Calculated properties

DFT-PBEsol gives Cl substituting for Si at the coincidence interface of C54 TiSi2(001) with Ru(0001) (solute areal density 1/(0.79 nm²), lattice-matched with 1:3 surface cells at a relative rotation of 29.9°, Ru lattice strained 2% and 1.4%, lattice parameters ordered a < b < c) (remark: not checked against measurements; an idealized interface, with no sites tried inside the Ru) a min E_seg vs. substitutional solute in bulk TiSi₂ (E_seg < 0: segregation favored) of -0.24 eV.

DFT-r2SCAN gives the Y_Mg defect in sellaite (magnesium fluoride) (remark: this charge state isn't settled) a distance between Y and its nearest neighbor F in the 0 charge state of 2.18 Å and an Y displacement from the ideal lattice site, charge state 0 of 0.00 Å.

r2SCAN+rVV10 gives an O atom (in C3H7Cl2HfO; bonded to C and Hf) of the adsorbed product of the step O-HfCl3* + iPrOH → O-HfCl2(OiPr)* + HCl (earlier: HfCl4 binds at O-H and loses Cl as HCl) on SiO₂(101) (α-cristobalite, single SiOH: 4.9 nm⁻²) (adsorbed at an areal density of 0.61/nm²) (remark: the product may have lower forms) an O–C bond length of 1.42 Å, an O–Hf bond length of 1.87 Å and a height along the surface normal, measured from the adsorbate-free slab's topmost heavy atom of 2.4 Å.

RPBE//r2SCAN+rVV10 gives the reaction Li* + F* → Li vacancy + LiF(g) at a top Li atom (originally bonded to 5 F) on LiF(100) (1.18 nm² cell) (remark: not checked against measurements) an energy required for desorption of the etch product of 3.25 eV.

ωB97M-V//ωB97X-D3(BJ) gives the gas-phase dissociative electron attachment e⁻ + AlCl3(NHMe2) → AlCl2(NHMe2) + Cl⁻ (remark: not checked against measurements) a thermodynamic threshold (T = 0 K) of 1.93 eV.

rev-vdW-DF2 gives the band of the rock of CH3 bonded to C (the 2nd highest in wavenumber of 4 such; 3 modes per cell) at the reacting site after the step Ge-H* + Hf(NEtMe)4 → Ge-Hf(NEtMe)3* + HNEtMe on H-terminated Ge(100)-(2×1) (one H per dimer atom) (cell area 1.3 nm²) (remark: not checked against measurements; the product may have lower forms) an out-of-plane IR intensity per cell of 9.0 km/mol.

DFT-PBEsol predicts that diffusion of the Co vacancy along the coincidence interface of Si-terminated CoSi2(111) with β-Si3N4(0001) (lattices matched 4:1 by surface cells, in-plane rotation 0°, Si₃N₄ lattice strained to fit by -1.2% and -1.2%) (remark: the same calculation in r2SCAN missed its lab check; an idealized interface) has a migration energy along [1̄01] of 3.01 eV, a migration energy along [12̄1] of 3.01 eV, a migration barrier along the easiest direction, referenced to bulk of 0.45 eV and a migration barrier in the easiest direction minus the bulk's, plus the segregation energy of -0.29 eV.

rev-vdW-DF2 gives Ta₂Cl₁₀ sublimation (molecular solid, C2/m, 3 f.u. per primitive cell) (remark: this method missed its lab check on differences between like compounds) a zero-point energy contribution to the sublimation enthalpy of -2.4 kJ/mol.

PBEsol (partly with r2SCAN force constants) + T-matrix and Boltzmann transport predicts that the Zr_In defect in ZnInGaO₄ (indium gallium zinc oxide) (space group R3m, #160) (ordered cell, defect charge +1, defect density 1e20 cm⁻³, relaxation time approximation at 300 K, scattering by free carriers not included) (remark: the same calculation in r2SCAN missed its lab check on dopants that give free carriers; the defect's scattering is probably a little low; the change in the bonds probably reaches beyond the atoms calculated; the real, disordered material conducts heat much less well) has a phonon frequency at 50% cumulative lattice thermal conductivity of 1.6 THz and a phonon MFP at 50% thermal conductivity accumulation of 210 nm.

transition-state theory on optB88-vdW//r2SCAN+rVV10 predicts that tetrakis(tert-butoxo)hafnium adsorbed on a full inhibitor layer of acetylacetone (enol) (bound by Hacac → C5H7O2* + ½ H2; 2.7 per nm²) on clean Cu(111) (10 Pa gas pressure, 1.48 nm² cell) (remark: not checked against measurements; the inhibitors move aside, over an unknown barrier; with estimated vibrations) has a log10 of the fractional coverage of physisorbed or chemisorbed intact molecules in equilibrium with the gas at 250 °C, not counting reactions of -7.5.

ωB97M-V//ωB97X-D3(BJ) predicts that gaseous SnBr4 (name: tin tetrabromide) (remark: not checked against measurements) has a vertical ionization energy of 11.00 eV, an adiabatic ionisation energy of 10.27 eV, a VEA of 1.56 eV, an adiabatic electron affinity of 2.56 eV and an anion vertical electron detachment energy (VEDE) of 3.50 eV.

r2SCAN+rVV10 on r2SCAN geometries predicts that an additional Mg atom in porous low-k organosilicate (SiCOH) containing two CH3 groups for every three Si (total charge +2, sample mean over the set of cells) (remark: not checked against measurements; the glass is a bond-switching model) has an energy barrier to migrate 10 Å from the most stable site of 1.92 eV.

RPBE//rev-vdW-DF2 predicts that Co(CO)₄ surface species on a CoSi₂(111) slab with silicon termination (remark: the same calculation in rev-vdW-DF2 missed its lab check) has an adsorption energy E_ads (negative = bound) of -0.58 eV and an E_f (vs. Co(s), CH₄(g), H₂O(g), H₂(g)) of 8.10 eV.

r2SCAN+rVV10 gives t-phase ZrO₂ (space group P42/nmc) with 6.25 cation% Si (in-plane cell vectors of the polar phase's (111) plane scaled by +2% biaxial strain, own orientation of lowest energy, one special quasi-random Zr₃₀Si₂O₆₄ cell) (remark: this method missed its lab check; the tetragonal cell is distorted, and is tetragonal only on average) a total energy minus that of the monoclinic film of -56.6 meV per formula unit.

PBEsol ΔSCF on r2SCAN+rVV10 geometries predicts that a surface Hf atom (bonded to 6 O, and to S of the adsorbate; 1.6 Å below the adsorbate-free surface's top heavy atom) beside intact adsorbed thiophene on hydroxylated monoclinic HfO₂ (1̄11) facet with 2.3 terminal OH and 2.3 μ-OH groups per nm² (adsorbed at an areal density of 0.76/nm²) (remark: its lab check passed, but had no case like this; less sure for a transition metal in a compound) has a ΔBE(Hf 4f7/2) vs. the substrate peak of 0.19 eV.

r2SCAN+rVV10 gives the band of the antisymmetric deformation of SiH3 bonded to Si (2 modes per cell) at the reacting site after the step Si2H6(g) → Si2H5* + H* (at two bonded surface atoms (bare Si and bare Si)) on Si(110) surface with all other sites capped by H (cell area 1.3 nm²) (remark: the product may have lower forms) a harmonic vibrational frequency (intensity-weighted average) of 943 cm-1 and a harmonic frequency with H replaced by D of 676 cm-1.

r2SCAN+rVV10 gives the band of the O-H stretch of hydrogen-bonded OH bonded to two Al (the highest in wavenumber of 3 such; one mode per cell) at the reacting site after the step O-H* + MoF6 → O-MoF5* + HF on hydroxylated α-Al2O3(0001), with 15.3 bridging OH per nm² (1.4 nm² cell) (remark: not checked against measurements; the product may have lower forms) an out-of-plane IR intensity per cell of 73 km/mol.

PBE0-D3(BJ)//ωB97X-D3(BJ) gives dissociative electron ionisation of an isolated SiFI₃ molecule giving neutral SiI₃, F⁺ and 2 outgoing electrons (remark: not checked against measurements) a thermodynamic threshold (T = 0 K) of 23.30 eV.

harmonic transition-state theory on rev-vdW-DF2 predicts that cleavage of hydrogen from surface-bound Ti(CH₃), with Ti(CH₂) and H both staying adsorbed, on Al₃Ti(110) terminated by aluminum (remark: this method missed its lab check on barriers; the program warned about an electronic state; the barrier may be too low, as DFT didn't follow the whole path) has a log10 k_b (s⁻¹ per site, unit coverages) at 300 °C of 8.0.

PBEsol + transition-state theory with r2SCAN vibrations predicts that the hafnium monovacancy on the mixed hafnium–silicon termination of FeB-type HfSi(001) (bulk-truncated surface, most stable termination) (remark: the same calculation in r2SCAN missed its lab check on pure metals' adatoms; this ideal face wouldn't be stable in equilibrium) has a log10 D of the defect itself, not weighted by its concentration, in cm²/s at 300 °C along [010] of -17.1, a decimal logarithm of the thickness-weighted surface mass diffusivity δD in cm³/s at 100 °C, [010] direction, in the stoichiometric crystal of -42.3, a decimal logarithm of the thickness-weighted surface mass diffusivity δD in cm³/s at 300 °C, [010] direction, in the stoichiometric crystal of -30.8 and a decimal logarithm of the thickness-weighted surface mass diffusivity δD in cm³/s at 400 °C, [010] direction, in the stoichiometric crystal of -27.6.

optB88-vdW//rev-vdW-DF2 gives the H-elimination step SiHN(C(CH₃)(NCH₃))(CH₃)(ad) → SiN(C(CH₃)(NCH₃))(CH₃)(ad) + H(ad) on Co(0001) (remark: not checked against measurements) a reaction energy for separately adsorbed reactants and products of -0.14 eV.

r2SCAN+rVV10//rev-vdW-DF2 predicts that cyclo[CH₂CH₂CH₂CH₂CH₂CH₂]* → cyclo[CH₂CH₂CH₂CH₂CH₂CH]* + H* on the Si-terminated (110) surface of Mo₃Si (remark: not checked against measurements) has a reaction energy for separately adsorbed reactants and products of 0.19 eV.

PW6B95-D3(BJ)//ωB97X-D3(BJ) gives the gas-phase protolysis RhCl3 + HCOOH → Rh(HCOO)Cl2 + HCl (remark: the same calculation in ωB97M-V missed its lab check on activation energies; a ground state's spin is unsure) a ΔH‡(298 K) relative to separated reactants on the singlet surface of -15.7 kJ/mol.

DFT-r2SCAN gives non-polar orthorhombic HfO₂ (space group Pbcn) doped with 6.25 cat.% Ce (in-plane cell vectors of the polar phase's (001) plane scaled by -3% biaxial strain, own orientation of lowest energy, one special quasi-random Hf₃₀Ce₂O₆₄ cell) (remark: not checked against measurements) a shortest lattice parameter of the pseudocubic cell of 4.906 Å, a b_pc (a_pc ≤ b_pc ≤ c_pc) of 5.110 Å and a length of the longest pseudocubic cell edge of 5.818 Å.

r2SCAN+rVV10 gives the reaction Hf-O + HCl → Hf-Cl + H-O of one molecule with one Hf-O bond in amorphous-phase HfSiO₄ (at one 2.16 Å bond picked as typical, with the attacked Hf bonded to 7 O, and the leaving O to 1 Si and 2 Hf at angles of 91° and 137° to the bond, with the molecule beside it, before it reacts) (remark: a learned potential made the glass) a Bader charge on Hf at the site of attack of 2.64 e, an atoms-in-molecules (AIM) net charge of the leaving oxygen of -1.50 e, a Bader charge on the Cl atom of the molecule of -0.43 e and a Bader charge q(H) of the transferred atom of 0.40 e.

DFT-r2SCAN predicts that an O vacancy occupied by two H in amorphous In-Ga oxide with In:Ga = 1:2 (remark: a learned potential made the glass; not checked against measurements) has a reaction energy per H for filling the vacancy with H from H₂(g), standard deviation over sites (q = 0 empty, q = 0 filled, E_F at CBM) of 0.13 eV and a reaction energy per H for filling the vacancy with H from H₂(g), standard deviation over sites (q = +2 empty, q = 0 filled, E_F at CBM) of 0.50 eV.

r2SCAN-D4//ωB97X-D3(BJ) predicts that the gas-phase ion-pair formation e⁻ + SiHEt → SiEt⁺ + H⁻ + e⁻ (remark: not checked against measurements) has a thermodynamic threshold (T = 0 K) of 9.30 eV.

PBE0-D3(BJ)//ωB97X-D3(BJ) gives FeCl⁻ formation from gaseous FeCl(CO) by electron-induced dipolar dissociation with loss of CO⁺ (remark: not checked against measurements) a thermodynamic threshold (T = 0 K) of 14.15 eV.

r2SCAN+rVV10 predicts that the reaction N-H* + Sn(NMe2)4 → N-Sn(NMe2)3* + HNMe2 (first ligand exchange) on β-Si3N4(0001) with 6.0 NH2 and 6.0 NH per nm² (1.50 nm² cell) (remark: this method missed its lab check on barriers; a higher saddle may lie on the way) has an E_a (relative to the adsorbed state) of 1.00 eV, an energy of the transition state above the separated reactants of 0.09 eV and a ΔE‡_rev (adsorbed products) of 0.45 eV.

r2SCAN+rVV10 predicts that one triplet O2 molecule in amorphous-phase Si₂N₂O (at one cell's bottleneck, in a ring of 6 Si, 5 N and 1 O atoms, centred 1.85 Å from the nearest atom of the undisturbed glass, closest contact O to N 2.36 Å, at the transition state) (remark: a learned potential made the glass; the search can miss sites where the gas takes an electron or reacts; for the intact gas, which may also react with the glass) has a q_Bader(molecule) of -0.23 e, a proportion of the isolated molecule's spin that remains localised on it of 0.89, a separation of the bonded atoms in the molecule of 1.240 Å, a maximum atomic displacement of the glass of 0.48 Å and a glass deformation energy E_def of 1.11 eV.

DFT-HSE06 predicts that interstitial O in a non-crystalline In-Ga-Zn mixed oxide (In:Ga:Zn = 1:3:2 by moles of metal) (site relaxing to an O–O peroxide dimer in the 0 charge state, with neighbors Ga at 1.87 Å and Zn at 2.03 Å on one end, Zn at 2.13 Å and In at 2.20 Å on the other) (remark: a learned potential made the glass; not checked against measurements, and a related check on crystals missed; a single hole may be bound too weakly; one site in one model; includes a lasting rearrangement of the glass) has a (0/−) thermodynamic transition level below the conduction band edge of 0.64 eV and a (0/−) thermodynamic transition level above the valence band edge of 2.17 eV.

DFT-r2SCAN predicts that the Σ7 (111) twist grain boundary in fcc Au (remark: this method missed its lab check; sensitive to the k-points) has a grain-boundary energy, γ_GB of 0.157 J/m² and an excess volume per unit area of 0.18 Å.